Simulation summary

We ran DFT (r2SCAN) on a substitutional niobium impurity at the titanium site (site 2 of 2) in Ti2HfCN2 (Imm2) (substituted fraction x = 1/10) and found that its lattice constant a is 3.110 Å, its lattice constant b is 4.369 Å, its lattice constant c is 9.350 Å, its mean distance from the doped site to its 6 nearest neighbours is 2.221 Å and its change in volume per atom is 0.766 %.
When a neutral nitrogen vacancy defect (site 1 of 6) in In2GaN3 (P3m1) (36 atoms per supercell) is calculated with DFT-PBE, the mean outward shift of the defect site's first shell of neighbours is -0.071 Å and the largest shift of a host atom is 0.126 Å.
When the (110) face of PtNiCuZn (Pmm2) (thickness t = 8.7 Å) is calculated with DFT-PBE (remark: doubtful), the density of states within about 0.2 eV of the Fermi level is 0.715 states/eV per atom.
We ran DFT-PBE on a substitutional titanium impurity at the indium site in InAlS3 (R3c) (substituted fraction x = 1/6) and found that its net spin moment of the cell is 1 μB and its largest spin moment on one atom is 0.729 μB.
When ZrGeSi2N4O2 (P1) is calculated with DFT-PBE, the formation energy is -1.4 eV per atom.
We ran DFT-PBEsol on neutral interstitial sulfur in cubic Na2S (48 atoms per supercell) and found that its largest shift of a host atom is 1.031 Å.
When a neutral silicon-on-titanium antisite (8-fold site) in Ti5Si3 (P6_3/mcm) (Si-rich case, periodic cell with 32 atoms) is calculated with DFT-PBEsol, the formation energy is 0.1 eV.
We ran optB88-vdW on the (010) surface of Ta2AsP (Imm2) (8.4 Å film) and found that its density of states within about 0.2 eV of the Fermi level is 0.635 states/eV per atom.
We ran DFT (LDA) on a nanosheet of BN (P-6m2) (thickness of 3 layers) and found that its cleavage energy is 0.2 J/m².
We ran DFT-PBE on the (110) surface of zinc-blende SiGe (F-43m) (9.9 Å film, hydrogen-capped) and found that its ionization energy is 4.6 eV.
When a substitutional sulfur impurity at the nitrogen site in Ti4C3N (R-3m) (substituted fraction x = 1/4) is calculated with DFT-PBE, the substitution energy is 2.1 eV.
When a substitutional niobium impurity at the tungsten site in Ta2W2CN3 (Cmm2) (substituted fraction x = 1/8) is calculated with DFT (LDA), the substitution energy is -1.9 eV.
We ran rVV10 on a sheet of BiScSTe2 (R3m) (2 layers) (remark: doubtful) and found that its work function is 5.9 eV.
We ran rSCAN on a nanosheet of CrSBr (Pmmn) (thickness of 2 layers) and found that its largest spin moment on one atom is 3.045 μB.
When the (100) surface of In2GaAs3 (Imm2) (6.3 Å film) is calculated with DFT-PBE, the electron affinity is 4.5 eV.
When Ba substituting for Sr in SrCd (Pm-3m) (1 in 16) is calculated with DFT (r2SCAN), the substitution energy is 0.0 eV.
When Sn substituting for Bi in Li2NbBiO6 (R3) (1 in 4) is calculated with PBE+U, the theoretical widest gap near the Fermi level is 1.712 eV and the theoretical gap between filled and empty levels is 0.000 eV.
We ran DFT (r2SCAN) on a neutral As vacancy (6-fold site) in a sheet of As2Se3 (30-atom cell) (remark: doubtful) and found that its work function is 5.3 eV.
When Na2BiSbO4 (C2) is calculated with PBE+D3, the theoretical band gap is 1.2 eV.
We ran DFT (LDA) on a nanosheet of WMoS4 (Pmma) (1 monolayer) (remark: doubtful: it includes the strain energy of another functional's geometry) and found that its formation energy is -1.0 eV per atom.
When the (010) surface of Sc2InY2N5 (Immm) (7.0 Å film) is calculated with revTPSS (remark: doubtful: it includes the strain energy of another functional's geometry), the surface energy is 1.1 J/m².
We ran DFT-PBEsol on Al5GaN6 (P31m) (remark: without LO-TO splitting) and found that its highest zone-center phonon is 719 cm⁻¹.
We ran DFT-PBE on the (10-10) surface of hcp Ir (P63/mmc) (11.9 Å film) and found that its work function is 5.5 eV. Measurements on Ir (Fm-3m) find a work function of 5.2 eV.
When Sr4AlTaO8 (C2/m) is calculated with DFT (r2SCAN), the formation energy is -3.3 eV per atom.